isolated Ag adatom at a close-packed step edge of Rh(100) | transition-state theory on RPBE with PBEsol's prefactor (remark: the same calculation in r2SCAN+rVV10 missed its lab check on barriers) | hopping rate per path for step descent at 25 °C 1600 s⁻¹ | hopping rate per path for step descent at 100 °C 120000 s⁻¹ | hopping rate per path for step descent at 250 °C 1.5e+07 s⁻¹ | hopping rate per path for step descent at 400 °C 2.2e+08 s⁻¹
isolated Mg adatom at the B-type step (triangular microfacet) on Ti(0001) | transition-state theory on PBEsol (remark: the same calculation in r2SCAN+rVV10 missed its lab check on barriers; the program warned about an electronic state) | hopping rate per path for step descent at 25 °C 0.029 s⁻¹ | hopping rate per path for step descent at 100 °C 19 s⁻¹ | hopping rate per path for step descent at 250 °C 30000 s⁻¹ | hopping rate per path for step descent at 400 °C 1.8e+06 s⁻¹
isolated Mn adatom at a close-packed step edge of V(110) | transition-state theory on RPBE with PBEsol's prefactor (remark: the same calculation in r2SCAN+rVV10 missed its lab check on barriers; functionals disagree on its spin) | hopping rate per path for step descent at 25 °C 17000 s⁻¹ | hopping rate per path for step descent at 100 °C 1.1e+06 s⁻¹ | hopping rate per path for step descent at 250 °C 1.1e+08 s⁻¹ | hopping rate per path for step descent at 400 °C 1.5e+09 s⁻¹
isolated Bi adatom at the B-type step (triangular microfacet) on Al(111) | transition-state theory on RPBE with r2SCAN+rVV10's prefactor (remark: the same calculation in r2SCAN+rVV10 missed its lab check on barriers) | hopping rate per path for step descent at 25 °C 2e+06 s⁻¹ | hopping rate per path for step descent at 100 °C 3e+07 s⁻¹ | hopping rate per path for step descent at 250 °C 6.3e+08 s⁻¹ | hopping rate per path for step descent at 400 °C 3.5e+09 s⁻¹